Calculated properties

MACE-MPA-0 (machine-learned potential) run on SrPbNb2O6 (Fm-3m) (remark: doubtful: the cell and its end members may not have kept one structure) finished: energy of mixing from PbNbO3 and SrNbO3 in the Pm-3m structure = -2.194 meV/atom